bare a-Al2O3, etch step PF3(g) → F (on 1 Al) + PF2 (on 1 O) (PF3 breaking its P-F bond), 1.11 nm² surface cell / r2SCAN+rVV10 (remark: one patch of a glass that a learned potential made) / zero-point correction to the activation barrier (from the adsorbed state) -0.01 eV / zero-point correction to the transition-state energy (relative to the separated reactants) 0.01 eV / zero-point correction to the adsorption energy before reaction 0.03 eV / zero-point correction to the reaction energy (from the separated reactants to the product) 0.04 eV
4H-SiC, beryllium on the silicon site paired with titanium on the silicon site (BeSi–TiSi), at the h site of Si and the k site of Si, spin moment 1 μB in charge state -1 and 0 μB in charge state -2 / r2SCAN / mass-weighted displacement ΔQ between the charge states (-1/-2) 0.97 amu^½ Å / largest displacement of an atom between the charge states (-1/-2) 0.20 Å
additional F atom in a-TaC, individual cell, minimum-energy site, local environment: Ta at 2.12, 2.15, 2.63 Å / r2SCAN (remark: a most stable site has a host atom moved to another place, and a lower one may have been missed; a learned potential made the glass) / vibrational frequency of F in the fixed host (lowest of three modes) 156 cm⁻¹ / vibrational frequency of F in the fixed host (middle of three modes) 221 cm⁻¹ / vibrational frequency of F in the fixed host (highest of three modes) 465 cm⁻¹
reaction Ir(PF3)* → Ir* + PF3* on Si-terminated IrSi(011) (axes b < a < c) precovered with 16.5 Si per nm², surface cell area 1.57 nm² / r2SCAN+rVV10//rev-vdW-DF2 (remark: this method puts whole depositions too far uphill; the surface itself rearranges; the layer rearranges into a higher form than its reference, and a lower one may exist) / reaction energy (each species adsorbed separately) 1.06 eV
monoclinic ZrO2, sulfur on the oxygen site (SO), charge +1, spin 1/2, on the O site with 3 Zr at a mean 2.09 Å, about C1 symmetry, nucleus: O with 4 Zr at 2.14 to 2.33 Å, 2.95 Å from the atom with the most spin / HSE06 (remark: this charge is never the stable one) / principal ¹⁷O hyperfine value (smallest in size) -3.83 MHz / principal ¹⁷O hyperfine value (middle in size) -3.98 MHz / principal ¹⁷O hyperfine value (largest in size) -10.5 MHz / core-polarization part of the isotropic ¹⁷O hyperfine coupling 1.61 MHz
SiH4 adsorbed on Si-terminated NbSi2(10-12) precovered with 5.2 I per nm², 1.53 nm² cell / rev-vdW-DF2 (remark: this method missed its lab check on clean surfaces; the layer rearranges into a higher form than its reference, and a lower one may exist; an adsorbed state may be short-lived) / change in adsorption energy from the clean surface (positive if weaker) 0.50 eV
β-Si3N4(0001) with 6.0 NH2 and 6.0 NH per nm², then modified (NH2 replaced by Br: 0.7 per nm²), recoil ejection of SiBr from the surface, recoil group: whole SiBr, direction: outward normal, Si-N bonds to surface: 3, depth of group's Si below highest atom: 2.30 Å, cell: 1.50 nm², temperature: 0 K / r2SCAN molecular dynamics (remark: not checked against measurements; a weaker kick already tears the group apart; the threshold for a recoil of one of its atoms alone could be quite different) / threshold recoil energy (at which the Si leaves as Si) 62.5 eV
ZrSi2 in Cmcm, V migration by the vacancy mechanism, on Zr's site, paired with a vacancy of Zr, axes c < a < b, rich limits set by the pure elements or spontaneous vacancies, ignoring other compounds / RPBE on r2SCAN geometries (remark: the same calculation in r2SCAN missed its lab check; an upper bound; diffusion in real samples may be far faster) / activation energy of diffusion with equilibrium vacancies (Zr-rich) 7.07 eV / activation energy of diffusion with equilibrium vacancies (Si-rich) 5.41 eV